DFT results

At the SevenNet-l3i5 (machine-learned potential) level, CsTlIn₂I₄ (P2/m) (remark: without LO-TO splitting) shows a highest Γ-point phonon frequency of 69 cm-1. According to DFT (PBEsol), Mg₂Zn₄S₃Te₃ (P3m1) has a harmonic average of the effective mass of holes over crystal directions of 0.342 m_e, a Hill-averaged shear modulus GH of 20.12 GPa, a Young's modulus E in the Hill approximation of 53.66 GPa, a C11 of 84.13 GPa and a C12 of 39.74 GPa.